First-principles data

Rh(cod)Cp adsorbed on Rh(111), cod: 1,5-cyclooctadiene; rev-vdW-DF2; shortest bond from adsorbate C to surface Rh: 2.16 Å; longest Rh-C bond length within the adsorbate: 2.43 Å; longest C-C bond length within the adsorbate: 1.54 Å
CH3N(CH)CH2 adsorbed on Al/Rh-terminated RhAl(110); rev-vdW-DF2; shortest bond from adsorbate C to surface Rh: 2.00 Å; longest C-N bond length within the adsorbate: 1.48 Å